First-principles data

PBEsol run on ordered Cd0.5Zn0.5S (11-20) surface in R3m, 9.9 Å film finished: E_vac − E_VBM = 5.96 eV
PBE run on rutile-type nickel difluoride, neutral V_F defect, 24-atom cell, Ni-rich finished: formation energy E_f = 1.57 eV